Calculated properties

1. hafnium gallium silicide (HfGaSi) (No. 63): r²SCAN interband ε2 at 0.5 eV 44, interband ε2 at 0.75 eV 29, interband ε2 at 1 eV 22, interband ε2 at 1.25 eV 18, interband ε2 at 1.5 eV 17, interband ε2 at 2 eV 17
2. uranium nitride (UN) (No. 166): r²SCAN interband ε2 at 3 eV 6.5, interband ε2 at 5 eV 9.7
3. Ti3Pd4 (R-3): r²SCAN interband ε2 at 3 eV 16, interband ε2 at 5 eV 10
4. vanadium molybdenum boride (V2MoB2) (No. 127): r²SCAN interband ε2 at 3 eV 25, interband ε2 at 5 eV 13